Simulation summary

HSE06 hybrid DFT predicts that chalcopyrite silver gallium selenide (temperature: 300) has a lattice thermal conductivity along the most conductive direction at room temperature from the Boltzmann transport equation with HSE06 of 1.24 W/m·K, a HSE06-BTE average κ$_{lat}$ at room temperature with no isotope scattering of 1.22 W/m·K, a 4ph share of the total scattering rate of heat-carrying phonons at room temperature (HSE06 phonon BTE) of 26.0 %, a phonon mean free path at 50% cumulative lattice thermal conductivity at room temperature (BTE, HSE06) of 33.5 nm, a lattice thermal conductivity along the a axis at room temperature from the Boltzmann transport equation with HSE06 of 1.24 W/m·K and a HSE06-BTE κ$_l$ ∥ b at room temperature of 1.24 W/m·K. As measured, AgGaSe2 (I-42d) has a thermal conductivity of 1.1 W/(m K) (single crystal, in the basal plane).

HSE06 hybrid DFT gives rhombohedral In$_6$WO$_{12}$ (R-3) (temperature: 300) a lattice thermal conductivity along the most conductive direction at room temperature from the Boltzmann transport equation with HSE06 of 3.46 W/m·K, a HSE06-BTE average κ$_{lat}$ at room temperature with no isotope scattering of 3.06 W/m·K, a 4ph share of the total scattering rate of heat-carrying phonons at room temperature (HSE06 phonon BTE) of 7.4 %, a phonon mean free path at 50% cumulative lattice thermal conductivity at room temperature (BTE, HSE06) of 29.2 nm, a lattice thermal conductivity along the a axis at room temperature from the Boltzmann transport equation with HSE06 of 2.85 W/m·K and a HSE06-BTE κ$_l$ ∥ b at room temperature of 2.85 W/m·K.

HSE06 hybrid DFT predicts that orthorhombic BiInTe (Pnma) has a lattice thermal conductivity along the most conductive direction at room temperature from the Boltzmann transport equation with HSE06 of 3.93 W/m·K.

HSE06 hybrid DFT gives Mg4Nb2O9 (P-3c1) a lattice thermal conductivity along the most conductive direction at room temperature from the Boltzmann transport equation with HSE06 of 7.47 W/m·K.